Calculated properties

- Sn3Si3CGe5 in Cm, As substituting for Ge (site 1 of 5), 1 in 15: r2SCAN substitution energy 0.13 eV
- Ta1 Te2, Bi replacing Ta (Bi_Ta) in a sheet, substitution level 1/12: HSE06 work function 5.14 eV
- Ir2 Pt1 in I4/mmm, Pd replacing Pt (Pd_Pt), substitution level 1/9: r2SCAN substitution energy 0.11 eV
- zinc blende ZnSe, Te replacing Se (Te_Se), substitution level 1/16: mTASK theoretical widest gap near the Fermi level 2.940 eV, theoretical gap between filled and empty levels 2.940 eV; vs measured: undoped ZnSe (cubic, F-43m): band gap = 2.8 eV